GFN1-xTB (tight binding) predicts that GeSi4C5 in P3m1 has a bulk modulus B$_{0}$ of 197 GPa.
LDA gives rock salt lithium chloride a bulk modulus B$_{0}$ of 39 GPa. In experiments on it, the bulk modulus is 29.68 GPa (NaCl structure, ultrasonic).
PET-MAD-S 1.6 (machine-learned potential) gives B27 titanium monosilicide a bulk modulus B$_{0}$ of 137 GPa.
PBEsol predicts that MgPbS$_{2}$ in Pmmn has a bulk modulus B$_{0}$ of 65 GPa.